Computed values

Compound  Symmetry  System  Theory  Remark  Isotropic ⁷³Ge hyperfine coupling a [MHz]  Axial ⁷³Ge hyperfine coupling b (A∥ = a + 2b) [MHz]
diamond-cubic germanium  -  manganese substitutional, at the measured lattice, charge -1, spin 2, about Cs symmetry, nucleus: Ge with 4 Ge at 2.42 to 2.46 Å, 4.06 Å from the atom with the most spin, mean of 2 alike  PBEsol on HSE06 geometries  the isotropic part lacks core polarization  -3.67  -0.27
rutile germanium dioxide  P4₂/mnm  rhodium-on-germanium substitution, charge +1, spin 1, about D2h symmetry, nucleus: Ge with 6 O at 1.85 to 1.91 Å, 2.93 Å from the atom with the most spin, mean of 2 alike  PBEsol on HSE06 geometries  the isotropic part lacks core polarization  3.68  -0.04